Simulation summary

| compound | space group | case | theory | remark | result |
|---|---|---|---|---|---|
| In2O3 | - | Sc migration by the vacancy mechanism, bixbyite, on In's site, paired with a vacancy of In, charge -3 | HSE06 | this method missed its lab check | activation energy for 3D migration 2.21 eV |
| HfSiO4 | I41/amd | Ga migration by the interstitial mechanism, zircon-type, charge +3 | HSE06 | - | E_mig along [0 0 1] 0.33 eV |
| AlAs | F-43m | migration of the Ge(Al)–V(Al) pair, zinc-blende, doubly negative | r²SCAN | - | migration barrier for 3D diffusion 2.11 eV; maximum E_saddle among steps that move the dopant 2.11 eV |
| ZnSe | F-43m | migration of the S interstitial, zinc-blende, net charge 0 | HSE06 | - | migration barrier for 3D diffusion 0.35 eV |